| compound | space group | system | functional | remark | surface energy γ [J m⁻²] |
|---|---|---|---|---|---|
| Ta8Ag | I4/mmm, no. 139 | (110) surface plane, d_slab = 13.6 Å | MS-PBEl | doubtful: it includes the strain energy of another functional's geometry | 2.9 |